First-principles data

At the r2SCAN meta-GGA level, Ti substituting for Sc (Ti_Sc) (11-fold site) in ZnPt2Sc4 (R-3m, no. 166) (1/16 substitution) shows a density of states within about 0.4 eV of the Fermi energy of 0.672 states/eV per atom. According to HSE06 hybrid DFT, In substituting for Bi (In_Bi) (9-fold site) in Bi4Ba10O3 (I4/mmm, no. 139) (1/8 substitution) has a density of states within about 0.4 eV of the Fermi energy of 0.320 states/eV per atom.